•C≡C3 dangling-bond defect centered on a top-layer Si site near the SiO2/4H-SiC{0001} interface (model 4), 0.9 Å into the 4H-SiC from interface 1, the Si face, (0001), of 4H-SiC against SiO2, total charge 0, reaction: C-H + H′2 → C-H′ + HH′ | r2SCAN+rVV10 (remark: one path at one site in one model; the same calculation in HSE06 missed its lab check) | E_a (forward): 4.16 eV | reverse activation energy: 4.16 eV | reaction energy ΔE_r (E_FS − E_IS): 0.00 eV
O₂Si≡Si• centre near the SiO2/Si(111) interface, 1.4 Å into the amorphous SiO2 from interface 1, total charge 0, reaction: Si• + H2 → Si-H + H | HISS (remark: one path at one site in one model; the released atom ends up bonded, not free; an end point may not be fully relaxed; more than one step, with one saddle converged; the same calculation in HSE06 missed its lab check) | E_a (forward): 0.64 eV